[HSE] Ca3CdON2 (P4/mmm): computed Eg (direct) = 1.72 eV, computed SOC-corrected band gap = 0.65 eV
[r2SCAN+U] Ca3Cr3(PO4)4 (P-1): computed Eg (direct) = 2.87 eV